Computed values

Task: estimate the r2SCAN+rVV10 shifted to the HSE06 gap result for N3S3F3 (R-3).
Answer: refractive index at 589 nm (across c) 1.87 and refractive index at 589 nm (along c) 1.73

Q: What does r2SCAN meta-GGA give for LiEu₄B₃N₆ (#229)?
A: The states at the Fermi level per eV per atom of its element (Eu 5d) is 0.023, the states at the Fermi level per eV per atom of its element (Eu 4f) is 0.30, the states at the Fermi level per eV per atom of its element (B 2p) is 0.004 and the states at the Fermi level per eV per atom of its element (N 2p) is 0.012.

Task: estimate the r2SCAN+rVV10 shifted to the HSE06 gap result for Fr₂(OH)Cl (#11).
Answer: refractive index at 589 nm (at 31° from a) 1.68, refractive index at 589 nm (along b) 1.69 and refractive index at 589 nm (at 12° from c) 1.69

Task: estimate the r2SCAN+rVV10 result for GaSeBr (#31).
Answer: electron mass (along a) 0.21 m_e, electron mass (along c) 0.38 m_e and electron mass (along b) 0.45 m_e

Q: What does r2SCAN meta-GGA give for Zr₂CoGa₃ (#194)?
A: The magnetic moment is 0.4 μB per atom.

Task: estimate the r2SCAN+rVV10 result for IBr (#63).
Answer: electron mass (along c) 0.89 m_e, electron mass (along b) 1.1 m_e and electron mass (along a) 4.1 m_e

Q: What does r2SCAN meta-GGA give for Ba₈PdPt₂Au (#10)?
A: The electrons per atom (filled shells, Ba 5p) is 6.0, the band centre from the Fermi level (filled shells, Ba 5p) is -14.35 eV, the electrons per atom (filled shells, Pd 4d) is 9.7, the band centre from the Fermi level (filled shells, Pd 4d) is -2.85 eV, the electrons per atom (filled shells, Pt 5d) is 9.5 and the band centre from the Fermi level (filled shells, Pt 5d) is -3.01 eV.

Q: What does HSE06 hybrid DFT give for SnNb₃(PO₄)₆ (#146)?
A: The computed least direct gap is 1.06 eV.

Task: estimate the r2SCAN meta-GGA result for MgSb2H4F16 (P-1).
Answer: r2SCAN gap without the coupling 6.03 eV

Q: What does r2SCAN meta-GGA give for Mn₂FeRh (#119)?
A: The magnetisation is 0.70 T and the spin polarisation at Fermi level is -18 %.

Task: estimate the r2SCAN+rVV10 result for Rb₂SnBr₆ (#87).
Answer: distance to the next valence band 0.00 eV

Task: estimate the r2SCAN meta-GGA result for Nd₂Ru₃Ge₅ (#72).
Answer: electrons per atom (filled shells, Nd 5d) 2.2, band centre from the Fermi level (filled shells, Nd 5d) -2.76 eV, electrons per atom (filled shells, Ru 4d) 7.5, band centre from the Fermi level (filled shells, Ru 4d) -2.40 eV, electrons per atom (filled shells, Ge 4s) 1.3 and band centre from the Fermi level (filled shells, Ge 4s) -9.05 eV